Calculations on I adsorbed as a single atom on Rh(111) carrying 1.9 C5H4CH3 fragments/nm² (cell cross-section 1.57 nm^2) with r2SCAN+rVV10//rev-vdW-DF2 (remark: the same calculation in rev-vdW-DF2 missed its lab check on clean surfaces; the slab's lower magnetic state isn't used; the clean surface's cell may differ in width) yield a ΔE<sub>ads</sub> relative to the clean surface (positive = weaker adsorption) of 0.07 eV.